Within HSE06 hybrid DFT, a lead-for-zirconium substitution in baddeleyite (zirconia) (charge -1, spin 1/2, about C1 symmetry, nucleus: Pb with 7 O at 2.17 to 2.48 Å, part of the defect and with the most spin) (remark: this charge is never the stable one) is found to have an atomic spin population (Voronoi partitioning) of 0.339 electrons, an integrated s spin density inside the atomic PAW sphere of 0.356 electrons and an integrated d spin density inside the atomic PAW sphere of 0.001 electrons. Within RPBE//r2SCAN+rVV10, the ligand transfer F* + SnCl2 → Cl* + SnFCl, which hands Cl to a top Si atom (originally bonded to 3 O and 1 F) on α-cristobalite SiO<sub>2</sub>(101) at a surface fluorine density of 4.9 nm⁻² (1.63 nm² surface cell) (remark: not checked against measurements) is found to have a pre-reaction adsorption energy, negative for a bound state of 0.16 eV, a net reaction energy including product desorption, relative to the separated reactants of 0.75 eV, an energy of reaction from the isolated reactants to the adsorbed products, without desorption of 0.88 eV and a product desorption energy of -0.13 eV. Within r2SCAN meta-GGA, a Zn atom (bonded to 4 O; 2.17 Å from the defect) at an O vacancy with one H 2.6 Å away (charge -1; as H on metal; the missing O was bonded to 1 In, 1 Ga and 2 Zn; the metals nearest to the vacant site are Ga at 1.6 Å, In at 1.7 Å, Zn at 2.2 Å, Zn at 2.3 Å and Zn at 3.6 Å) in amorphous In-Ga-Zn oxide (In:Ga:Zn = 2:1:1) (remark: not checked against measurements; a learned potential made the glass; metals trap two of the electrons, and in HSE06 such forms are almost never as stable as charge +1; without the cell's charged background, about 0.2 eV higher per unit of positive charge; with the core hole its sign may differ) is found to have an initial-state Zn 1s core-level shift (CLS) from the mean Zn binding energy in the defect-free film of 0.47 eV and an initial-state contribution to the Zn 1s binding energy shift, referenced to the same atom with no defect present of 0.41 eV. Within optB88-vdW//rev-vdW-DF2, MoO2Cl2 adsorbed on Si-terminated Mo3Si(110) precovered with 14.8 H per nm² (1.35 nm² cell) (remark: the same calculation in rev-vdW-DF2 missed its lab check on clean surfaces; the layer rearranges into a higher form than its reference, and a lower one may exist; an adsorbed state may be short-lived; it may split as it lands) is found to have a ΔE<sub>ads</sub> relative to the clean surface (positive = weaker adsorption) of 0.72 eV. Within r2SCAN+rVV10, an F atom (bonded to 3 Ta of the surface; one of 5 alike) of reacted SF6 (split into FS (on Ta) and 5 × F (on Ta)) on bare Ta(110) (coverage 0.81 per nm²) (remark: other products may be lower) is found to have a minimum F–Ta bond distance to the substrate of 2.20 Å, a maximum F–Ta bond distance to the substrate of 2.25 Å and a vertical offset Δz from the highest non-H atom of the pre-adsorption surface of 1.4 Å. Within LAK with a full core hole on r2SCAN geometries, an O atom (neighbours In at 2.11 Å (which has 5 O), In at 2.16 Å (6 O), In at 2.31 Å (6 O), In at 2.36 Å (6 O)) in amorphous In-Zn oxide (In:Zn = 5:1) (defect-free, quenched sample 3, 1 eV broadening, energy scale calibrated to ZnO's measured peak) (remark: not checked against measurements; a learned potential made the glass) is found to have an O K-edge XAS peak cross-section (1st of 3 peaks) of 0.95 Mb, a maximum cross-section σ<sub>max</sub> of O K-edge absorption peak 2 of 3 of 0.76 Mb and an O K-edge absorption cross section at the 3rd of 3 peaks of 0.33 Mb. Within r2SCAN+rVV10, the band of the O-H stretch of weakly hydrogen-bonded OH bonded to Ga (one mode per cell) at the reacting site after the step O-ZrCl3* + H2O → O-ZrCl2(OH)* + HCl (earlier: ZrCl4 binds at O-H and loses Cl as HCl) on amorphous InGaZnO<sub>4</sub> surface carrying 6.9 × 10¹⁴ OH/cm² (cell area 1.2 nm²) (remark: such values missed their lab check in r2SCAN+rVV10; one small patch, and a learned potential made the glass; other bonds also changed, which the equation doesn't show; the product may have lower forms; rough for a hydrogen-bonded group) is found to have an anharmonic frequency (Morse estimate) of 3528 cm-1. the metathesis reaction SiHBr<sub>3</sub> + BH<sub>3</sub> → SiH<sub>2</sub>Br<sub>2</sub> + BH<sub>2</sub>Br in the gas phase was studied in ωB97X-D3(BJ), where its first reactant's reacting Si–Br bond length equals 2.19 Å, its Mayer bond order of the reacting Si-Br bond in the first reactant equals 1.22, its Hirshfeld stockholder charge of the first reactant's silicon atom equals 0.28 e, its reacting B-H bond distance in reactant 2 equals 1.20 Å, its Mayer bond order of the reacting B-H bond in the second reactant equals 0.98 and its Hirshfeld charge on B in the second reactant equals 0.18 e.